Computed values

ordered V3Sn0.5Ge0.5 in No. 200, neutral tin vacancy (Vac_Sn), supercell size: 32 atoms / r²SCAN / average displacement of first-nearest-neighbor atoms away from the defect site: -0.097 angstrom / max. displacement of host atoms: 0.097 angstrom
MgAg11Bi4Se16 in No. 119 / r²SCAN / lattice constant a: 8.640 angstrom / c-axis length: 24.37 angstrom
LaPtAs in P-6m2, (11-20) surface, 6.5 Å film / r²SCAN / density of states N(E) averaged over approximately EF ± 0.2 eV: 0.339 states/eV per atom
InGa4NAs4 in No. 8 / r²SCAN / lattice constant a: 6.786 angstrom / b: 3.918 angstrom / c-axis length: 16.11 angstrom
FeCoAl2 in No. 225 / GGA-PBEsol / density of states N(E) averaged over approximately EF ± 0.2 eV: 0.915 states/eV per atom / mean Fermi speed: 2.890 10⁵ m/s
LaMo2Si2C in No. 123 / PET-OMat-S (machine-learned potential) / average volume per atom: 16 A^3/atom
Mg2Ga (10-10) in No. 189, t_film = 13.4 Å / PET-OMAD-S (machine-learned potential) / surface formation energy: 0.8 J/m2
wolframite-type NiMoO4, iridium-for-molybdenum substitution (Ir_Mo), on 1 of 4 sublattice sites / r²SCAN (remark: not the ground state) / lattice constant a: 4.522 angstrom / b: 5.609 angstrom / c-axis length: 4.901 angstrom / doped-site bond distance d_avg, averaged over the 6 nearest neighbours: 1.944 angstrom / lattice volume change on a per-atom basis: -1.222 %
TaIrSi in No. 62, vanadium-for-tantalum substitution, on 1 of 8 sublattice sites / LDA / density of states N(E) averaged over approximately EF ± 0.4 eV: 0.391 states/eV per atom
Mn2Fe2PdPt5Ni6 in Fmm2 / SOGGA11 (remark: doubtful: it includes the strain energy of another functional's geometry) / formation energy referenced to the Pmmm phases of MnFePt3Ni3 and MnFePd3Ni3: 0.031 meV per atom
Au5Ag6Ga (001) in No. 71, t_film = 6.0 Å / r²SCAN / surface formation energy: 1.0 J/m2
Ba2CN2I2 in C2/m / r2SCAN+SOC / theoretical band gap: 4.0 eV